{"formula": "Si vacancy near the interface of SiO2 on the (0001) and (000-1) faces of 4H-SiC", "case": "within the 4H-SiC layer, 3.8 Å from its C-polar (000-1) face adjoining SiO2 at interface 2, site bonded to 4 C", "xc": "HSE06", "remark": "one site in one model; this method missed its lab check", "C-13 A_iso for the atom with the most unpaired spin in the -1 charge state [MHz]": 39.8}